Computed values

We ran DFT-r2SCAN on (111) cleavage through a layer of substitutional Ge on Rh sites in cubic Rh (elemental rhodium) (Fm-3m) (4.0 Ge per nm² or 1 per 4 primitive cells of the plane, neutral cell, cut between atomic planes 2.19 Å apart, with Ge in the crystal before cleaving) and found that its q$_{Bader}$(Ge) is 0.53 e, its d$_{min}$(Ge-Rh) is 2.685 Å and its elongation along the sheet normal is 0.03 Å.
When a surface Ge atom (bonded to H and 3 Ge; 0.4 Å below the adsorbate-free surface's top heavy atom) beside reacted HCl (split into Cl (on Ge) and H (on Ge)) on unpassivated germanium (100) in the p(2×2) tilted-dimer structure (coverage 0.78 per nm²) is calculated with r2SCAN on r2SCAN+rVV10 geometries (remark: other products may be lower), the Bader charge on Ge in the ground state is 0.32 e and the net Bader charge of the core-ionized germanium atom, core-hole charge included is 0.02 e.
We ran DFT-r2SCAN on a V$_{Ge}$-V$_{O}$ pair in rutile germanium(IV) oxide (charge -2, atom: Ge with 5 O at 1.73 to 1.94 Å, 2.1 Å from the defect) and found that its ground-state Bader charge of Ge is 2.49 e and its change in Ge Bader charge relative to the perfect crystal is -0.09 e.
We ran r2SCAN on r2SCAN+rVV10 geometries on a surface Ge atom (bonded to H and 2 Ge; 0.3 Å above the adsorbate-free surface's top heavy atom) beside intact adsorbed 1,3-dimethylimidazol-2-ylidene on H-terminated Si$_{0.5}$Ge$_{0.5}$(100)-(2×1) (one H per dimer atom) (coverage 0.82 per nm²) (remark: one random arrangement of the alloy; at best metastable, as a reacted form is lower; a bond of the surface opens) and found that its Bader charge on Ge in the ground state is 0.17 e and its net Bader charge of the core-ionized germanium atom, core-hole charge included is 0.04 e.
We ran DFT-r2SCAN on a Ge$_{Al}$-O$_{i}$ pair in alpha-aluminum(III) oxide (R-3c) (charge -1, atom: Ge with 7 O at 1.86 to 2.27 Å, part of the defect) and found that its ground-state Bader charge of Ge is 2.46 e.
When C-site Ge at the (111) ISF in cubic SiC (carborundum) (F-43m) (charge 0) is calculated with r2SCAN (VASP), the germanium Bader net charge at the nearest site to the fault plane is -1.9 e, the minimum Ge–Si separation for the site nearest the fault plane is 2.164 Å, the Ge off-site displacement (site nearest the fault plane) is 0.01 Å, the Q$_{Bader}$(Ge), far from the fault is -1.9 e, the shortest Ge–Si bond length far from the fault is 2.161 Å and the off-site shift Δr(Ge) at a site remote from the fault is 0.00 Å.
We ran DFT-r2SCAN on Ge on Zr's site next to interstitial F in monoclinic ZrO2 (P21/c) (charge -3, atom: Ge with 3 O at 1.94 to 2.03 Å, part of the defect) and found that its ground-state Bader charge of Ge is 1.41 e.
When Ge on Si's site in beta-Si3N4 (P63/m) (charge -2, atom: Ge with 3 N at 1.94 to 2.01 Å, part of the defect) is calculated with DFT-r2SCAN, the ground-state Bader charge of Ge is 1.11 e.
We ran DFT-r2SCAN on Ge on Ti's site in amorphous TiN (mean over sites) (remark: a learned potential made the glass) and found that its QTAIM charge of Ge is 1.12 e, its Ge Bader volume is 13.0 Å³, its magnetic moment on Ge is 0.0 μ_B and its separation of the germanium atom from its closest neighbor is 1.93 Å.
When one excess Ge atom in hydrogenated a-SiN at 20 at.% H (charge +4, mean over cells' lowest sites) is calculated with DFT-r2SCAN (remark: the glass is a bond-switching model; the guest binds to a flaw of the glass in some cells), the QTAIM charge of Ge is 1.60 e and the total spin moment M$_{tot}$ is 0 μ_B.
When a F$_{N}$-Ge$_{Ga}$ pair in GaN (gallium mononitride) (charge +1, atom: Ge with 3 N at 1.97 to 1.98 Å, part of the defect) is calculated with DFT-r2SCAN, the ground-state Bader charge of Ge is 1.10 e.
When a Ge$_{Si}$-Sn$_{Si}$ pair in α-quartz silicon(IV) oxide (P3$_2$21) (charge 0, atom: Ge with 4 O at 1.73 to 1.74 Å, part of the defect) is calculated with DFT-r2SCAN, the ground-state Bader charge of Ge is 2.55 e.
When a Ge$_{Al}$-V$_{N}$ pair in AlN (aluminium nitride) (charge +2, atom: Ge with 3 N at 1.92 to 1.93 Å, part of the defect) is calculated with DFT-r2SCAN, the ground-state Bader charge of Ge is 0.94 e.
We ran r2SCAN on r2SCAN+rVV10 geometries on a Ge atom (bonded to 4 H, and to 2 Si and 2 Ti of the surface) of intact adsorbed GeH4 on pristine (001) facet of C54-type TiSi$_2$ (coverage 0.64 per nm²) (remark: the thin slab distorts; the surface is metastable, as it has a lower form; partly dissociated, with a bond stretched by over 18%; at best metastable, as a reacted form is lower) and found that its Bader charge on Ge in the ground state is 0.96 e, its net Bader charge of the core-ionized germanium atom, core-hole charge included is 0.83 e and its core-hole-induced increase in the adsorbate's Bader electron count (overestimates CT) is 0.87.
When cleavage through a sheet of Ge on Ag sites in the (111) plane of Ag (Fm-3m) (3.42 Ge per nm² or 1 per 4 primitive cells of the plane, neutral cell, cut between atomic planes 2.37 Å apart, with Ge in the crystal before cleaving) is calculated with DFT-r2SCAN, the q$_{Bader}$(Ge) is 0.01 e, the d$_{min}$(Ge-Ag) is 2.903 Å and the elongation along the sheet normal is 0.01 Å.
We ran r2SCAN (VASP) on Ge on Si's site at the I3 (T2) stacking fault on (0001) in Si (P63/mmc) (charge 0) and found that its germanium Bader net charge at the nearest site to the fault plane is -0.4 e, its minimum Ge–Si separation for the site nearest the fault plane is 2.385 Å, its Ge off-site displacement (site nearest the fault plane) is 0.00 Å, its Q$_{Bader}$(Ge), far from the fault is -0.4 e, its shortest Ge–Si bond length far from the fault is 2.387 Å and its off-site shift Δr(Ge) at a site remote from the fault is 0.00 Å.